Task: estimate the r2SCAN result for the aluminum–oxygen pair, where aluminum replaces silicon and oxygen is displaced from the center of a vacant nickel site, in nickel monosilicide (space group Pnma, No. 62) (MnP-type lattice, 96-site simulation cell, pair at r = 1.85 Å, nominal site separation 2.31 Å, coordination shells share no host atoms, 2 Si around O).
Answer: minimum O-Si distance 1.72 Å and O off-site displacement 1.13 Å